With LAK on r2SCAN geometries, we obtain for an O atom (bonded to 1 In and 2 Zn; 3.46 Å from the defect) at an O vacancy (charge 0; the missing O was bonded to 2 In, 1 Ga and 1 Zn; nearest metals Zn at 1.8 Å, In at 1.8 Å, Ga at 2.3 Å, In at 2.6 Å and Zn at 3.3 Å) in amorphous In-Ga-Zn-O (In:Ga:Zn = 1:3:6) (remark: such values missed their lab check; a learned potential made the glass; it may ionize in a larger cell; the sign means little, as η is near 1) a ¹⁷O quadrupolar coupling constant C_Q of -4.73 MHz.